Simulation summary

Within r2SCAN+rVV10, Cs$_{2}$RbBiCl$_{6}$ (space group #14) is found to have a volume of 36 Å³/atom.